Calculated properties

r²SCAN predicts that Ba2PdSn3 [Fmmm] has an ε″ (interband, 3 eV) of 11 and an ε″ (interband, 5 eV) of 5.6.
r2SCAN+rVV10 gives SrRhBi3 [Pmn2_1] a density of states at the Fermi level with spin-orbit coupling of 0.51 per eV per atom.
r²SCAN predicts that BaCr2AsO10 [P-1] has a magnetization M of 0.00 μB per atom.
r2SCAN + SOC gives CaAl2Si2O7(OH)2·H2O [Pnma] a VB spin splitting of 0.00 meV, a linear spin-splitting coefficient for holes of 0.00 eV Å, a conduction band spin-splitting energy of 0.00 meV and a conduction-band spin-splitting coefficient α of 0.00 eV Å.
r²SCAN predicts that ZrTi2Ni2Pd2As4 [Pm] has a NN Ni–As separation of 2.33 Å, a NN Pd–As separation of 2.49 Å, a NN Ti–As separation of 2.49 Å and a NN Zr–As separation of 2.71 Å.
r²SCAN predicts that TbScGe2O7 [C2] has an electron effective mass of 0.49 m₀.
r²SCAN predicts that Ba2MgAl7 [P-4m2] has a B0 of 51 GPa.
r²SCAN predicts that Ba2IrIn6 [P-3m1] has a L* (CIELAB colour) of 81, a CIE a* of 1, a CIELAB b* of 5 and a CIELAB chroma of 5.
r2SCAN+rVV10 predicts that Tl5Ag3(P2S6)2 [C2/c] has a calculated smallest valence-to-conduction band separation at the same k-point of 1.97 eV and a calculated band gap in the presence of spin-orbit coupling of 1.82 eV.
r2SCAN+U gives MgMnO2 [R-3m] a ΔHf of -2.49 eV per atom.
r2SCAN+U predicts that LiTl2PuBr6 [P2_1/c] has a magnetization M of 0.50 μB per atom.
r2SCAN+U predicts that Ba3NiGe2O8 [P-3m1] has a C11 of 167 GPa, a C12 of 68.0 GPa, a C13 of 43.2 GPa, a C33 of 245 GPa, a C44 of 39.1 GPa and a C14 of 2.9 GPa.
r²SCAN predicts that Hf4AlGe [P4/mcc] has a density of states at the Fermi level with spin-orbit coupling of 0.62 per eV per atom.
r2SCAN+rVV10 shifted to the HSE06 gap predicts that NaTmMgCl6 [P-31c] has a refractive index extrapolated to infinite wavelength of 1.70, a high-frequency dielectric constant ε∞ of 2.89, an index of refraction n for 589 nm light of 1.72, a birefringence in the long-wavelength limit of 0.020, a birefringence at 589 nm of 0.021 and an Abbe coefficient of 46.
r2SCAN+rVV10 gives PbY5Te4 [I4/m] a width of the energy range where the principal components of Re ε differ in sign of 0.00 eV and an absorptive part ε2 of the interband dielectric function averaged from 800 to 2500 nm of 4.0.
r²SCAN gives LiPtAl2 [Fm-3m] an ε″ (interband, 0.5 eV) of 30, an ε″ (interband, 0.75 eV) of 21, an ε″ (interband, 1 eV) of 8.6, an ε″ (interband, 1.25 eV) of 3.3, an ε″ (interband, 1.5 eV) of 1.8 and an ε″ (interband, 2 eV) of 0.81.